Compound	Space group	System	Theory	Remark	Result
AuCu4Ag	F-43m	-	r2SCAN	-	minimum optical phonon frequency ω_min at the Γ point (imaginary modes negative) 70.34 cm^-1
PbSWO6	P3	same cell size and shape as BaSWO6	SevenNet-0 (machine-learned potential)	doubtful: it relaxed to a cell whose proportions differ from the given one's by over 8%	minimum optical phonon frequency ω_min at the Γ point (imaginary modes negative) 50.64 cm^-1
SbRh3	Pm-3m	-	BEEF-vdW	-	minimum optical phonon frequency ω_min at the Γ point (imaginary modes negative) 113.3 cm^-1
WMo2	P-1	+3% biaxial strain in the (010) plane	HSE06	-	minimum optical phonon frequency ω_min at the Γ point (imaginary modes negative) 116.4 cm^-1
Bi2O2Te	I4/mmm	(001) in-plane biaxial strain of +0.8%	PBEsol	-	minimum optical phonon frequency ω_min at the Γ point (imaginary modes negative) 45.93 cm^-1
Cs4BaSr3Bi4	I-42m	(001) in-plane biaxial strain of +0.8%	HSE06	-	minimum optical phonon frequency ω_min at the Γ point (imaginary modes negative) 22.88 cm^-1
Al5P3Se3	Pmm2	-	PBEsol	-	minimum optical phonon frequency ω_min at the Γ point (imaginary modes negative) 47.50 cm^-1
K2AgSb	Cmcm	-2.25% strain along [100], no Poisson relaxation	PBEsol	-	minimum optical phonon frequency ω_min at the Γ point (imaginary modes negative) 58.68 cm^-1
Pt2S3Te	P3m1	-	rVV10	-	minimum optical phonon frequency ω_min at the Γ point (imaginary modes negative) 34.71 cm^-1
Cs3TaTe2Po2	Fmm2	-	PBEsol	-	minimum optical phonon frequency ω_min at the Γ point (imaginary modes negative) 22.59 cm^-1; average ε_∞ 5.096; n_∞ (orientational average) 2.257
Sn5SSe3Te	R3m	+0.75% [0001] uniaxial strain	SevenNet-l3i5 (machine-learned potential)	-	minimum optical phonon frequency ω_min at the Γ point (imaginary modes negative) 30.66 cm^-1
Cs2AgF3	Immm	-	PBEsol	-	minimum optical phonon frequency ω_min at the Γ point (imaginary modes negative) -96.89 cm^-1; average ε_∞ 2.855; n_∞ (orientational average) 1.690
L12 Fe3Ga	-	(001) in-plane biaxial strain of +2%	HSE03	-	minimum optical phonon frequency ω_min at the Γ point (imaginary modes negative) 187.3 cm^-1
LaNiRuSn2	I-4m2	-	MACE-MPA-0 (machine-learned potential)	-	minimum optical phonon frequency ω_min at the Γ point (imaginary modes negative) 48.83 cm^-1
Pt3P2	P-4m2	-	MACE-MPA-0 (machine-learned potential)	-	minimum optical phonon frequency ω_min at the Γ point (imaginary modes negative) -71.92 cm^-1
PbZn3Se2Te2	R3m	-	PET-OMat-S (machine-learned potential)	-	minimum optical phonon frequency ω_min at the Γ point (imaginary modes negative) 10.02 cm^-1